Simulation summary

crystal; symmetry; case; theory; result
La5SnTe4; I4/m; Y incorporated on the La sublattice (Y_La) (next to 1 Sn and 5 Te), 1 of 15 replaced; r2SCAN; "unit-cell edge length a 10.29 Å; unit-cell edge length c 6.493 Å; doped-site bond distance d_avg, averaged over the 6 nearest neighbours 3.160 Å; relative change in mean atomic volume -0.979 %"
B2Os3U; P6/mmm; Ir incorporated on the Os sublattice (Ir_Os), doped with 11.1% iridium; PBEsol; "unit-cell edge length a 5.524 Å; unit-cell edge length c 2.941 Å; doped-site bond distance d_avg, averaged over the 4 nearest neighbours 2.175 Å; relative change in mean atomic volume 0.129 %"